* Cu2Co (No. 139): PBEsol cell volume per atom 11.1 Å³/atom
* CuW (P4/mmm): LDA min. optical phonon freq. at Γ (imag. as negative) 158.3 1/cm
* Ni3Pt3GeSi2 (No. 174): TPSS calculated electronic band gap 0.00 eV
* ordered Sc0.6Al0.4N (No. 12), biaxially strained by -1.5% in the (100) plane: PET-MAD-S 1.6 (machine-learned potential) total energy per atom referenced to zero strain 7.300 meV/atom, mean biaxial stress (tension positive) -7.913 GPa
* TiZr2HfO8 (No. 115): GW (G0W0 from PBE) calculated electronic band gap 3.80 eV
* Sn2Cu3Ag3 (No. 6), biaxially strained by -3% in the (001) plane: PBEsol cell volume per atom 15.8 Å³/atom
* SnZnAg6 (No. 25), biaxially strained by -1.2% in the (100) plane: PBEsol cell volume per atom 16.8 Å³/atom
* TaVO5 (P2/m): HSEsol calculated lowest direct bandgap 2.344 eV